First-principles data

r²SCAN+rVV10 gives the etch step (*N)2SiF2 + HF(g) + H2O(g) → (*N)SiF3 + *NH + H2O(g) (HF breaking the Si-N back bond, with H2O as the proton's relay; once the site has reacted with 1 HF) on amorphous Si3N4 with 4.3 NH2 and 4.3 NH per nm² (at the Si that starts bonded to F at 1.59, F at 1.61, N at 1.73 and N at 1.75 Å, whose 1.73 Å bond breaks, 1.16 nm² cell) (remark: a proton is already shared or passed in the adsorbed state; one patch of a glass that a learned potential made; one site of one small amorphous model; the surface is metastable, as it has a lower form) a zero-point correction to the activation barrier (from the adsorbed state) of 0.00 eV and a zero-point correction to the co-adsorption energy of both molecules before reaction of 0.17 eV.

r²SCAN+rVV10 gives the reaction NH3 → NH2* + H* (dissociative adsorption) on W(110), with half a layer of O in threefold hollows (2×1) (1.13 nm² cell) a zero-point correction to the activation barrier (from the adsorbed state) of -0.19 eV, a zero-point correction to the transition-state energy (relative to the separated reactants) of -0.06 eV, a zero-point correction to the adsorption energy before reaction of 0.13 eV and a zero-point correction to the reaction energy (from the separated reactants to the product) of -0.01 eV.

r²SCAN+rVV10 predicts that the etch step (*Si)2(*SiH)SiH → the surface without it + SiH2(g) (SiH2 leaving, with its neighbour's H) on H-Si(100) surface (2×1, 1 H on each dimer atom) (1.18 nm² slab model) (remark: the saddle covers only part of the step) has a zero-point correction to the activation barrier of -0.10 eV.

r²SCAN+rVV10 gives the reaction O-H* + AlMe3 → O-AlMe2* + CH4 (first ligand exchange) on hydroxylated hexagonal La$_2$O$_3$(0001) with a surface OH concentration of 10.0 × 10¹⁴ cm⁻² (lateral cell area of 1.20 nm²) a zero-point correction to the activation barrier (from the adsorbed state) of -0.05 eV, a zero-point correction to the transition-state energy (relative to the separated reactants) of 0.02 eV and a zero-point correction to the adsorption energy before reaction of 0.07 eV.